Simulation summary

hydroxylated m-ZrO2(-111) with 4.5 bridging OH/nm², reaction O-H* + MoCl5 → O-MoCl4* + HCl, slab cell with a surface area of 1.33 nm² by r2SCAN+rVV10 (remark: this method missed its lab check on barriers; a lower path may exist; includes a rearrangement of the surface) -> E_TS − E_IS, with the adsorbed state as initial state (IS) 1.23 eV
a free-standing (001) film of 6 cation layers cut from polar orthorhombic (Pca21) HfO2, polar axis c, 1×2 cell, with 1 × (OH⁻ added on the positive face and H⁺ added on the negative face) per 52 Å² cell by LDA on r2SCAN+rVV10 geometries (remark: not checked against measurements; sensitive to the arrangement of H) -> electron potential energy in vacuum outside the positive polar surface minus that outside the negative one 0.73 eV
H-elimination step SiH2N(C(CH3)(NCH3))(CH3)(ad) → SiHN(C(CH3)(NCH3))(CH3)(ad) + H(ad) on Ru(10-15) by harmonic transition-state theory on rev-vdW-DF2 (remark: this method missed its lab check on barriers) -> lg(k_fwd/s⁻¹) at 200 °C 12.3, lg(k_fwd/s⁻¹) at 300 °C 12.5, lg(k_fwd/s⁻¹) at 400 °C 12.7, base-10 logarithm of the per-site reverse rate constant in s⁻¹ at 300 °C and unit coverages 7.0
W(NtBu)2(NMe2)2 adsorbed on TiN(111), with a full layer of NH in the places of the next N, coverage 0.68 per nm², intact by rev-vdW-DF2 (remark: not checked against measurements; an idealized termination) -> E_ad (negative values indicate attraction to the surface) -0.82 eV